Simulation summary

interstitial O in a stack of monoclinic HfO2(010) between TiN(001) electrodes with 7.5 more O per nm², in the electrode's outer plane at interface 2, 9.4×10¹³ per cm² | DFT-r2SCAN (remark: one site in one model; the defect moves or rebonds away from this site; includes a wider rearrangement of the stack; not checked against measurements) | E_form (E_F = electrode Fermi level, μ referenced to molecular O₂) -2.31 eV
amorphous In-Ga oxide (In:Ga = 1:5), O atom (neighbours Ga at 1.81 Å (which has 5 O), Ga at 1.89 Å (3 O), Ga at 2.09 Å (5 O); 3.28 Å from the defect) at an O vacancy holding one H (charge 0; as H on metal; the missing O was bonded to 3 Ga; nearest metals Ga at 1.9 Å, Ga at 1.9 Å, Ga at 2.0 Å, Ga at 3.1 Å and Ga at 3.6 Å) | LAK on r2SCAN geometries (remark: not checked against measurements; a learned potential made the glass; this form is never the stable one in HSE06) | isotropic component of the ¹⁷O hyperfine tensor -31.3 MHz | principal ¹⁷O hyperfine coupling constant of smallest magnitude -21.7 MHz | intermediate-magnitude principal value of the ¹⁷O hyperfine tensor -21.9 MHz | ¹⁷O hyperfine coupling A_zz (largest-magnitude principal value) -50.4 MHz
3-layer stack of GaS in AbbA BaaB AbbA stacking, stacking listed bottom to top, anions in uppercase | DFT (LDA) (remark: not checked against measurements) | cell parameter a (kept at the isolated-layer value) 3.532 Å | electrostatic potential difference (vacuum above minus vacuum below) 0.0 mV | out-of-plane 2D polarization (positive upward) 0.000 pC/m
clean Ru(0001), (dimethylamino)dimethyl(3,3,3-trifluoropropyl)silane adsorbed, 1.01 nm² supercell | optB88-vdW//r2SCAN+rVV10 (remark: not checked against measurements) | non-dissociative adsorption energy (negative if bound) -1.36 eV
amorphous In-Ga-O with In:Ga = 1:1, O atom (bonded to 3 In and 1 Ga; 3.65 Å from the defect) at interstitial H (charge -1; as H on metal; nearest metals Ga at 1.7 Å, In at 2.0 Å, Ga at 2.7 Å, In at 3.3 Å and In at 3.3 Å) | DFT-r2SCAN (remark: not checked against measurements; a learned potential made the glass; usually not the lowest form at this charge; without the cell's charged background, about 0.2 eV higher per unit of positive charge; with the core hole its sign may differ) | O 1s binding energy shift in the initial-state approximation, relative to the O mean in the pristine film -0.16 eV | initial-state chemical shift of the O 1s XPS binding energy from the same atom's defect-free value -0.21 eV
polar orthorhombic (Pca21) HfO₂ with Sc on 6.25% of the cation sites and F on 3.12% of the anion sites, cell and ions relaxed to zero stress, single Hf₃₀Sc₂O₆₂F₂ SQS cell | r2SCAN+rVV10 | effective CN of Sc 6.9 | d_mean(Sc), bond length 2.147 Å | effective CN of Hf 6.8 | d_mean(Hf), bond length 2.130 Å | effective CN of O 3.4 | d_mean(O), bond length 2.128 Å
gas-phase reaction GeMe3Et → GeMe3 + Et | CCSD(T)//PBE0-D3(BJ) | enthalpy of bond dissociation at 298 K 326.3 kJ mol⁻¹
amorphous SiO2 with 4.1 OH per nm², reaction [C5H9O2]* + MoO2Cl2 → Cl* + [C5H9O2]MoO2Cl at a full inhibitor layer of pivalic acid (bound by tBuCOOH + OH* → C5H9O2* + H2O; 2.8 per nm²), less one molecule per cell,, 1.45 nm² cell, gas at 10 Pa | transition-state theory on r2SCAN+rVV10 (remark: not checked against measurements; one patch of a glass that a learned potential made; the slab has a lower form; with estimated vibrations) | log10 of the site-normalised net rate (s⁻¹) at 250 °C, parallel reactions not considered -10.8 | log10 of the site-normalised net rate (s⁻¹) at 400 °C, parallel reactions not considered -8.6 | log10 of the site-normalised net rate (s⁻¹) at 550 °C, parallel reactions not considered -7.2
amorphous InGaZnO₄, O atom (bonded to 2 In and 1 Ga; 2.86 Å from the defect) at an O vacancy (charge +2; the missing O was bonded to 3 In; nearest metals In at 2.1 Å, In at 2.2 Å, In at 2.2 Å, Zn at 3.0 Å and In at 3.2 Å) | DFT-r2SCAN (remark: not checked against measurements; a learned potential made the glass; without the cell's charged background, about 0.2 eV higher per unit of positive charge; with the core hole its sign may differ) | O 1s binding energy shift in the initial-state approximation, relative to the O mean in the pristine film -0.09 eV | initial-state chemical shift of the O 1s XPS binding energy from the same atom's defect-free value 0.11 eV
cubic cobalt monosilicide (space group P2₁3), vacancies created by randomly removing Co atoms, c = 12.0/100 per lattice site, or 24% relative to Co sites only | DFT-PBEsol | RMS atomic displacement from lattice sites 0.08 Å | largest principal strain against the perfect crystal at equal volume (in any cell, uncertain by up to 2 points) 0.2 %
N on O's site in amorphous In-Ga-Zn oxide (In:Ga:Zn = 1:2:1), at an O site originally bonded to Ga at 1.84 Å, Zn at 1.88 Å, Ga at 1.88 Å, Fermi level at the conduction band minimum, against ½N2 and ½O2 | DD-PBE0 (remark: a learned potential made the glass; not checked against measurements, and a related check on crystals missed; one site in one model; may include the glass's own relaxation) | formation energy of the defect in the +1 charge state 5.01 eV | formation energy of the defect in the -1 charge state 3.08 eV
tetragonal intermetallic Hf₂Al (space group I4/mcm), geometry optimized at the r²SCAN level | DFT-r2SCAN | Sharvin conductance per unit area through the (001) plane 0.697 ×10¹⁵ S/m² | Sharvin conductance per unit area through the (100) plane 0.451 ×10¹⁵ S/m² | Sharvin conductance per unit area through the (110) plane 0.446 ×10¹⁵ S/m² | Sharvin conductance per unit area through the (101) plane 0.646 ×10¹⁵ S/m² | Sharvin conductance per unit area through the (111) plane 0.605 ×10¹⁵ S/m²
clean Co(0001), reaction MoOCl4 → MoCl4* + O*, 0.84 nm² supercell | r2SCAN+rVV10 (remark: other bonds change too) | Mo–O separation at the saddle point for the bond that breaks 2.85 Å | lower bound on the imaginary frequency of the transition state 66 cm^-1
free pair of neutral oxygen and titanium atoms, most stable electronic state found, E = 0 for the dissociated atoms | scalar-relativistic Hartree-Fock (remark: not checked against measurements) | interaction energy at a separation of 0.9 Å 38.65 eV | interaction energy at a separation of 1 Å 21.61 eV | interaction energy at a separation of 1.1 Å 11.46 eV | interaction energy at a separation of 1.2 Å 5.121 eV | interaction energy at a separation of 1.3 Å 1.166 eV | interaction energy at a separation of 1.4 Å -1.140 eV
orthorhombic scandium monogermanide (space group Cmcm), crystal structure from r2SCAN, cell edges c, a, b in order of increasing length | r2SCAN + SOC + Boltzmann transport with a constant mean free path (remark: the same calculation in r2SCAN missed its lab check; so anisotropic that a polycrystal's value can lie far from the mean) | Hall carrier density at 295 K from the absolute value of the average Hall coefficient 2.40 ×10²² cm⁻³ | μ_H(295 K) per nm of mean free path 1.64 cm2/V·s
adlayer of atomic Mo on Mo/N-terminated β-Mo2N(001), surface cell area 1.08 nm² | RPBE//rev-vdW-DF2 (remark: not checked against measurements; at best metastable in rev-vdW-DF2) | E_form per adsorbate (mean, 20.4 nm⁻², μ_Mo = bulk Mo) 0.58 eV
aqueous cleavage of the Si-O bond of Si(CH3)(OH)2-OSiH3 (a cluster model of a low-k organosilicate) by water (helped by F⁻), 1 M etchant, 3 more waters treated explicitly, associative channel | LC-ωPBE-D3(BJ)/SMD//B3LYP-D4 (remark: this method missed its lab check; a lower path may exist) | ΔG‡(25 °C, largest rise from reactants or any earlier minimum) 106.3 kJ mol⁻¹ | base-10 logarithm of the per-bond Eyring rate in s⁻¹ at 25 °C and an etchant concentration of 1 mol L⁻¹ -5.8
the gas-phase reaction Si(NMe2)3(Me-amd) → Si(NMe2)3 + Me-amd, Me-amd: N,N'-dimethylacetamidinato | a collision-limit estimate on ωB97M(2)//PBE0-D3(BJ) (remark: not checked against measurements) | log10(k∞,max/s⁻¹) at 200 °C -24.7 | log10(k∞,max/s⁻¹) at 300 °C -16.6 | log10(k∞,max/s⁻¹) at 400 °C -10.9
amorphous Si3N4 with 4.3 NH2 and 4.3 NH per nm², reaction [C2H3O2]* + Ru(EtCp)2 → EtCp* + [C2H3O2]Ru(EtCp) (Ru(EtCp)2 = bis(ethylcyclopentadienyl)ruthenium) at a full inhibitor layer of acetic acid (bound by AcOH + NH2* → C2H3O2* + NH3; 4.3 per nm²), 1.16 nm² cell | r2SCAN+rVV10 (remark: not checked against measurements; from a constrained structure, not a true saddle; its edge-sharing tetrahedra may be unusually reactive; one patch of a glass that a learned potential made; the slab has a lower form) | saddle-point energy relative to the isolated reactants 5.11 eV | surface reaction barrier starting from the adsorbed state 5.96 eV
the aqueous half-reaction [Fe(C6H4O2)(H2O)4]⁺ + e⁻ ⇌ [Fe(C6H4O2)(H2O)4], ligand, in any protonation state: catecholate | LC-ωPBE-D3(BJ)/SMD//B3LYP-D4 with no outer waters and a literature proton hydration energy (remark: the same calculation in ωB97M-V/SMD missed its lab check; the method's mean absolute error on like measurements is 0.44 V; a ligand is largely a radical, so the oxidation state is only formal) | standard reduction potential E° versus the standard hydrogen electrode 0.11 V
Si2N2O (space group Cmc21), Fe on Si's site, in its lowest form at each charge | DFT-r2SCAN (remark: not checked against measurements) | defect relaxation volume for q = 0 4.9 Å³
4H-silicon carbide (space group P6₃mc), defect pair of a C vacancy and Al on the Si site, 4H polytype, charge -2, spin 1/2, on the hexagonal site of Si and the quasi-cubic site of C, about Cs symmetry, nucleus: Al with 3 C at 2.05 to 2.11 Å and 1 Si at 2.64 Å, part of the defect, 2.74 Å from the atom with the most spin | DFT-HSE06 | e²qQ/h of ²⁷Al 8.64 MHz | asymmetry of the EFG tensor 0.03 | Voronoi atomic spin population ρ 0.097 electrons | s-orbital spin population in the atom's PAW sphere -0.002 electrons | atomic p spin population ρ_p (PAW sphere) 0.008 electrons | d contribution to the site's PAW-sphere spin magnetisation 0.016 electrons
isolated hafnium adatom on an unsupported 2H-MoTe₂ monolayer | dielectric-dependent range-separated hybrid r2SCAN | stable defect charge q (E_F = midgap) 1 e | upper limit of the stable charge-state range 1 e | most negative stable charge state -1 e
Mo(110)-(2×1) with 0.5 ML of O in threefold hollow sites, C atom (bonded to 2 H and 2 C; 1.7 Å above the adsorbate-free surface's top heavy atom) of intact adsorbed 3-hexyne, areal coverage of 0.89 per square nanometer | r2SCAN+rVV10 (remark: a bond of the surface opens) | r(C-H) 1.10 Å | length of the shortest carbon–carbon bond 1.52 Å | largest bond length d(C–C) 1.53 Å